DFT results

Crystal & System & Method & Remark & Segregation energy referenced to the identical defect in bulk Al$_{3}$Sc (negative values favor segregation) [eV] \\
\hline
diffusion of the pair of substitutional Cl and a vacancy on Al sites along the Σ5 (210)[001] symmetric tilt grain boundary in L12 Al3Sc & - & DFT-r2SCAN & not checked against measurements & -2.43 \\
diffusion of the interstitial C along the coincidence interface of Al3Sc(111) with N-terminated wurtzite AlN(000-1) & matched at 4:13 surface cells, rotated by 13.9°, AlN strained by 3.2% and 3.2% & RPBE & the same calculation in r2SCAN missed its lab check; an idealized interface & -1.09 \\